Calculated properties

Q: What does GGA-PBEsol give for CNTa4 (P-3m1, #164)?
A: The density of states within about 0.2 eV of the Fermi level is 0.352 states/eV per atom, the shear modulus (Hill average) is 140.6 GPa, the Young's modulus (Hill average) is 361.5 GPa, the elastic constant C11 is 481.2 GPa, the elastic constant C12 is 167.9 GPa and the elastic constant C13 is 185.8 GPa.

Q: What does optB86b-vdW give for AgZn2Ga (R3m)?
A: The density of states within about 0.2 eV of the Fermi level is 0.280 states/eV per atom and the mean Fermi velocity is 9.956 10⁵ m/s.

Q: What does r²SCAN give for Mn (R-3m) (+2% biaxial strain in the (0001) plane, other dimensions held)?
A: The density of states within about 0.2 eV of the Fermi level is 1.369 states/eV per atom, the mean Fermi velocity is 2.786 10⁵ m/s, the energy relative to the unstrained cell is 18.34 meV/atom and the mean in-plane stress, positive in tension is 13.27 GPa.

Task: estimate the mBEEF result for AuInSn2 (I4/mmm, #139).
Answer: density of states within about 0.2 eV of the Fermi level 0.380 states/eV per atom

Q: What does r²SCAN+SOC give for AuSr2 (Fm-3m, #225)?
A: The density of states within about 0.2 eV of the Fermi level is 1.044 states/eV per atom and the mean Fermi velocity is 3.254 10⁵ m/s.

Task: estimate the GGA-PBEsol result for Al5CuPt2 (Pm, #6) (lattice parameters set to Ni2CuAl5 values).
Answer: density of states within about 0.2 eV of the Fermi level 0.285 states/eV per atom

Q: What does GGA-PBEsol give for SnTa3 (Cmcm, #63)?
A: The density of states within about 0.2 eV of the Fermi level is 0.840 states/eV per atom.

Task: estimate the mBEEF result for CInSc2 (R3m, #160).
Answer: density of states within about 0.2 eV of the Fermi level 0.412 states/eV per atom and mean Fermi velocity 3.827 10⁵ m/s